DFT results

At the r2SCAN molecular dynamics level, the S knock-on in molybdenum disulphide (MoS2) (2H polytype, bonded to 3 Mo, 150-atom cell at 0 K, at r2SCAN+rVV10's lattice, kicked along [0.7 0.3 -1 0.48], 31° from pointing at a bonded neighbour, on a line that passes 0.8 Å from the S atom 4.4 Å ahead, one trajectory after a recoil of 51.4 eV) shows a number of Mo lattice sites left unoccupied of 0.00, a number of S lattice sites left unoccupied of 1, a residual misplaced atom count (interstitial, shifted or anti-site) of 1, a number of same-species replacements of 2 and a final distance of the primary recoil atom from its original lattice site of 6.6 Å.